Computed values

According to r2SCAN meta-GGA, tetragonal Rb<sub>2</sub>Cd<sub>2</sub>F<sub>4</sub>BrCl (I4mm, No. 107) has a low-frequency dielectric constant of 5.1.
At the r2SCAN+D4 level, hexagonal Sr<sub>3</sub>AlPO<sub>3</sub> (P6<sub>3</sub>/mmc, No. 194) shows a low-frequency dielectric constant of 31.1.